Calculated properties

Task: estimate the HSE06 ΔSCF on r²SCAN geometries result for an In atom (neighbours O at 2.05, 2.09, 2.24 and 2.34 Å; H at 1.75 Å; nearest metal In at 3.17 Å; 1.75 Å from the defect) at an O vacancy holding two H (charge 0; as two H on metals; the missing O was bonded to 2 In and 1 Zn; nearest metals In at 2.0 Å, In at 2.4 Å, Zn at 3.2 Å, Ga at 3.3 Å and Ga at 3.6 Å) in amorphous InGaZnO4 (remark: not checked against measurements; a learned potential made the glass).
Answer: core-level In 3d binding-energy shift (relative to its element's mean in the defect-free film) 0.22 eV